Simulation summary

Mn4SnSb3 in P-6m2, neutral Sb vacancy (site 1 of 2), 32-atom cell, from the pure elements by r2SCAN (remark: doubtful) => formation energy 2.3 eV
stannite-type copper zinc tin sulphide by SCAN+rVV10 => calculated largest spacing between adjacent energy levels near the Fermi level 0.284 eV, calculated E_gap (HOMO-LUMO) 0.284 eV
NiAu3 in P4/mmm, neutral Au vacancy (12-fold site), 32-atom cell, Au-rich by HSE06 (remark: doubtful: it includes the strain energy of another functional's geometry) => formation energy 0.8 eV
TaFe2Ni9 in P4/mmm, neutral Fe-site vacancy, 48-atom cell by r2SCAN+rVV10 => density of states within about 0.4 eV of the Fermi energy 0.522 states/eV per atom, electron spin polarization in an energy window around E_F -48.48 %, M_tot per cell 38.44 μB, largest local magnetic moment (spin contribution) 3.302 μB
Nb3CoC4 in Pm-3m by HSE06 => magnetic moment per atom 0.1 μB/atom
Ti3Ir2CuGaAl2 in Amm2, (010) surface, 18.6 Å film by HSE06 (remark: doubtful: it includes the strain energy of another functional's geometry) => surface energy γ 2.6 J/m^2
TiCoAgAl in P4mm by PBEsol => density of states within about 0.4 eV of the Fermi energy 0.860 states/eV per atom
SnSi2Ge3 in P2_1, neutral Ge-site vacancy (next to 3 Si and 1 Sn), 24-atom cell, from the pure elements by LDA => formation energy 2.0 eV
cubic zirconium pyrovanadate in Pa-3, Br-for-O substitution (next to 1 V), 1 in 28 by PBEsol+DMFT => largest local d moment surviving at long times in the paramagnet 0.923 μB, instantaneous d-shell moment (maximum over sites) 1.622 μB
(101) ScTi2Fe3 surface in P4/mmm, 11.2 Å film by optPBE-vdW => magnetic moment per atom 0.3 μB/atom
Ti2TaRu4Al in P4/mmm, Fe substituting for Ru, 1 in 16 by r2SCAN => density of states within about 0.4 eV of the Fermi energy 0.168 states/eV per atom
Ge7SSe2Te4 in Cm, neutral Se-on-Te antisite defect (site 3 of 4), 42-atom cell by HSE06 => calculated largest spacing between adjacent energy levels near the Fermi level 0.646 eV, calculated E_gap (HOMO-LUMO) 0.646 eV